Computed values

Task: estimate the r2SCAN+rVV10 result for Cr(CO)$_6$ precursor or reactant on an unpassivated monoclinic ZrO$_2$($\bar{1}$11) surface (coverage 0.75 per nm², intact).
Answer: length of the shortest adsorbate-to-surface O-Zr bond 2.20 angstrom, length of the shortest adsorbate-to-surface C-O bond 1.33 angstrom, largest Δr(Cr–C) upon adsorption 0.161 angstrom and largest Δr(C–O) upon adsorption 0.128 angstrom

Task: estimate the rev-vdW-DF2 result for O$_3$ adsorbed on a bare ZrN(100) slab (coverage 0.73 per nm², intact) (remark: the program warned about an electronic state; at best metastable, as a reacted form is lower in r2SCAN+rVV10).
Answer: length of the shortest adsorbate-to-surface O-Zr bond 2.27 angstrom